| compound | system | method | remark | charge state stable throughout the band gap of amorphous InGaZnO4 [e] |
|---|---|---|---|---|
| N on O's site with added H near the interface of amorphous SiO2 on amorphous InGaZnO4 (model 2) | 1.8 Å into the amorphous SiO2 from interface 1 | TASK | one site in one model; shallow levels aren't counted | 0.00 |
| hydrogen interstitial near the heterointerface of an amorphous Al2O3 film on amorphous InGaZnO4 | 1.7 Å into the amorphous InGaZnO4 from interface 2, bonded to 1 O at charge +1, bonded to 1 In at charge -1 | HISS | one site in one model; shallow levels aren't counted | 1 |